Q: What does r2SCAN ΔSCF on r2SCAN+rVV10 geometries give for a surface Ru atom (bonded to 9 Ru, and to O of the adsorbate; level with the adsorbate-free surface's top heavy atom) beside intact adsorbed butanal on adsorbate-free Ru(0001) (adsorbed at a surface density of 0.99 × 10¹⁴ per cm²) (remark: its lab check passed, but had no case like this)?
A: The E_B(Ru 3d5/2) (E_F = 0, calibrated to one experimental line) is 279.83 eV, the Ru 3d5/2 core-level shift with respect to the substrate line is -0.16 eV, the initial-state component of the Ru 3d5/2 binding energy shift with respect to the substrate line is -0.10 eV and the Ru 3d5/2 final-state shift vs. the substrate line is -0.06 eV.

Q: What does RPBE ΔSCF on r2SCAN+rVV10 geometries give for a surface Ru atom (bonded to 6 Al and 4 Ru, and to Si of the adsorbate; 0.1 Å above the adsorbate-free surface's top heavy atom) beside intact adsorbed SiH3 on clean RuAl(110) (adsorbed at a surface density of 1.00 × 10¹⁴ per cm²) (remark: its lab check passed, but had no case like this; partly dissociated, with a bond stretched by over 18%; its calibration, in a metal, may not carry over; at best metastable, as a reacted form is lower)?
A: The E_B(Ru 3d5/2) (E_F = 0, calibrated to one experimental line) is 278.84 eV.